Computed values

[r2SCAN+rVV10] a-GeTaOx (Ge:Ta = 50:50) (remark: a learned potential made the glass): mass density = 5.813 g/cm^3, Young modulus = 75.646 GPa, average coordination number of the cations = 4.859, mean bond length ⟨d⟩ = 1.867 Å, formation energy E_f = -2.409 eV/atom
[r2SCAN+rVV10] a-Si-Sr-O-N (cation ratio Si:Sr = 85:15, N/(N+O) = 0.52) (remark: a learned potential made the glass): mass density = 3.04 g/cm^3
[r2SCAN+rVV10] amorphous Zn39In31Zr30 oxide (remark: a learned potential made the glass): mass density = 5.91 g/cm^3
[a learned potential] a-SiLaMgOx (Si:La:Mg = 50:41:9): mass density = 4.268 g/cm^3, total atomic number density = 69.242 atoms/nm³, average coordination number of the cations = 5.432